When thermal ALD of WSi$_{2}$ on the Si-terminated (112) face of WSi$_{2}$ in its tetragonal structure (WCl$_{6}$ pulse, then SiH$_{4}$ pulse, then H$_{2}$ pulse) (doses: 10 Pa for 2 s then 100 Pa for 10 s then 100 Pa for 10 s, with 5 s purges) is calculated with a mean-field microkinetic model on rev-vdW-DF2 (worse than guessing on published processes) (remark: this model missed its lab check; some by-products' volatility is assumed; whether it grows is reversed if a metal atom can join or leave the film with one halogen; saturation is unsure, as dense layers rebuild the surface; no growth of WSi2; that may be false, as this functional puts deposition too far uphill; the amount may depend on the film's assumed reach), the net Si growth per cycle (300 °C) is 0.00 atoms/nm² and the net W growth per cycle (300 °C) is 0.00 atoms/nm².
When thermal ALD of TiSi2 on Si-terminated C54-TiSi2(111) from Ti(CH3)Cl3, then SiHCl3, then H2 (doses: 10 Pa for 2 s then 100 Pa for 10 s then 100 Pa for 10 s, with 5 s purges) is calculated with a mean-field microkinetic model on r2SCAN+rVV10//rev-vdW-DF2 (worse than guessing on published processes) (remark: this model missed its lab check; the model has no sink for the precursor's carbon, so any that stays limits growth; saturation is unsure, as dense layers rebuild the surface; no growth of TiSi2, with solid C favoured; that may be false, as this functional puts deposition too far uphill), the net Si growth per cycle (100 °C) is 0.00 atoms/nm² and the net Ti growth per cycle (100 °C) is 0.00 atoms/nm².